First-principles data

We ran HSE06 hybrid DFT on Nb(Al) in zinc blende aluminium phosphide in F-43m and found that its Nb–P nearest-neighbour bond length for charge +2 is 2.40 angstrom, its off-centre displacement of the Nb atom at charge +2 is 0.09 angstrom, its Nb–P nearest-neighbour bond length for charge +1 is 2.42 angstrom, its off-centre displacement of the Nb atom at charge +1 is 0.08 angstrom, its Nb–P nearest-neighbour bond length for charge 0 is 2.44 angstrom and its off-centre displacement of the Nb atom at charge 0 is 0.05 angstrom.
We ran HSE06 hybrid DFT on Nb on W's site beside P on Se's site in free-standing monolayer 2H-WSe₂ (remark: such sites, shapes and spins missed their lab check) and found that its d(Nb–P) to the nearest neighbour at q = 0 is 2.43 angstrom, its Nb Bader charge, charge state 0 is 1.48 e, its d(P–W) to the nearest neighbour at q = 0 is 2.38 angstrom, its P Bader charge, charge state 0 is -0.64 e, its spin magnetic moment per supercell, charge state -1 is 1 μB and its d(Nb–P) to the nearest neighbour at q = -1 is 2.45 angstrom.